First-principles data

Crystal & Case & Functional & Remark & Theoretical change in the band gap on doping (between the host-like band edges) [eV] \\
\hline
Mg-substituted InAs (F-43m, 3.7% Mg occupancy on the In site, 6.6×10²⁰ cm⁻³) & without spin-orbit coupling, r2SCAN+rVV10 cell size and shape kept as before doping, periodically spaced neutral dopants & LAK on r2SCAN geometries & the same calculation in HSE06 missed its lab check & 0.063 \\
2H-WSe$_{2}$:Nb (P63/mmc, [Nb] = 3.2×10²⁰ cm⁻³, 2% of W sites) & non-SOC calculation, bulk layered phase, ordered array of charge-neutral dopants, undoped lattice constants from r2SCAN+rVV10 & LAK on r2SCAN+rVV10 geometries & the same calculation in HSE06 missed its lab check & -0.026 \\
GaN (P63mc) with Be on 1.39% of the Ga sites (6.1×10²⁰ cm⁻³) & periodic array of neutral dopants, at the undoped r2SCAN lattice, no spin-orbit coupling & TASK on r2SCAN geometries & the same calculation in HSE06 missed its lab check & -0.012 \\
Se-substituted InAs (F-43m, 3.7% Se occupancy on the As site, 6.6×10²⁰ cm⁻³) & without spin-orbit coupling, r2SCAN+rVV10 cell size and shape kept as before doping, periodically spaced neutral dopants & HSE06 on r2SCAN geometries & this method missed its lab check & -0.051 \\
heavily doped InGaZnO$_{4}$ (R3m) in which 3.1×10²¹ zirconium atoms per cm³ replace 25% of the gallium atoms & crystalline, separate Ga and Zn layers, periodic dopants (q = 0), undoped r2SCAN cell, w/o SOC & TASK on r2SCAN geometries & the same calculation in HSE06 missed its lab check & 0.139 \\
Si3Ge (P-4m2) with P on 12.5% of the Ge sites (1.5×10²¹ cm⁻³) & ordered alloy, periodic array of neutral dopants, at the undoped r2SCAN lattice, no spin-orbit coupling & r2SCAN meta-GGA & the same calculation in HSE06 missed its lab check & -0.019 \\
SiGe (F-43m) with B on 0.926% of the Si sites (2.2×10²⁰ cm⁻³) & ordered alloy, periodic array of neutral dopants, at the undoped r2SCAN lattice, no spin-orbit coupling & LAK on r2SCAN geometries & the same calculation in HSE06 missed its lab check & -0.010 \\
bulk SiGe (F-43m) in which B substitutes for 6.25% of the Ge (N_B = 1.5×10²¹ cm⁻³) & atomically ordered alloy, neutral dopants on a regular lattice, r2SCAN cell of the dopant-free crystal, SOC off & LAK on r2SCAN geometries & the same calculation in HSE06 missed its lab check & -0.035 \\